Computed values

compound & case & theory & remark & energy relative to the monoclinic film [meV per formula unit] \\
\hline
tetragonal (P42/nmc) phase of ZrO2 doped with La on 6.25% of cation sites, with 1.56% of the O sites vacant for charge compensation & epitaxially strained to the (111) plane of the polar phase at +3% biaxial strain, in its own lowest-energy orientation, single Zr30La2O63 SQS & DFT-LDA & the same calculation in r2SCAN+rVV10 missed its lab check; the tetragonal cell is distorted, and is tetragonal only on average & 10.6 \\